First-principles data

Task: estimate the optB88-vdW result for NbW$_{3}$S$_{4}$Te$_{4}$ (#6).
Answer: formation energy per atom -0.6 eV atom⁻¹

Task: estimate the MACE-MPA-0 (machine-learned potential) result for neutral Ge$_{Sn}$ in ordered Sn$_{0.125}$Ge$_{0.25}$Si$_{0.625}$ (#160) (32-atom cell, chemical potentials of the pure elements).
Answer: formation energy E$_{f}$ -0.5 eV

Q: What does DFT-PBE give for the (1 0 0) surface plane of Sc$_{2}$InN$_{3}$ (#12) (film thickness 9.5 Å)?
A: The ionization energy is 3.9 eV.

Q: What does DFT-PBE give for the (001) surface of Mn2Ru3 (Immm) (13.3 Å film) (remark: not the ground state)?
A: The workfunction is 4.3 eV.

Task: estimate the DFT-PBEsol result for N substituting for C (site 6 of 8) in HfSiC2 (P1) (1 in 16) (remark: doubtful).
Answer: substitutional energy -2.3 eV

Task: estimate the PBE+D3(BJ) result for a two-dimensional (2D) nanosheet of ordered GaTe$_{0.5}$S$_{0.5}$ (remark: doubtful).
Answer: electron affinity 4.6 eV

Q: What does r2SCAN+rVV10 give for ZrO$_{2}$ (#62)?
A: The calculated largest E$_{g}$ near the Fermi energy is 4.780 eV and the calculated highest occupied to lowest unoccupied eigenvalue gap is 4.780 eV.
Measurements on ZrO2 (phase not stated) find a band gap of 5.8 eV.

Q: What does RPBE give for Mg3SSeTe (Imm2)?
A: The calculated largest E$_{g}$ near the Fermi energy is 2.153 eV and the calculated highest occupied to lowest unoccupied eigenvalue gap is 2.153 eV.

Task: estimate the DFT-PBEsol result for the (1 0 0) surface plane of ordered In$_{0.6}$Ga$_{0.4}$As (#44) (film thickness 8.4 Å).
Answer: electron affinity 4.0 eV

Task: estimate the DFT (LDA) result for Pb$_{2}$Sn$_{2}$SeS$_{3}$ (#42).
Answer: highest Gamma-point phonon wavenumber of the calculated cell 206.2 cm^-1

Task: estimate the DFT-r2SCAN result for neutral V$_{In}$ (site 3 of 4) in In$_{4}$O$_{3}$Te$_{3}$ (#1) (30 atoms/cell).
Answer: DOS within ~0.4 eV of E$_{F}$ 0.185 states/eV per atom

Task: estimate the DFT-PBEsol result for the (100) surface of CuSnO2 (I4mm) (5.8 Å film).
Answer: surface energy σ 0.6 J m⁻²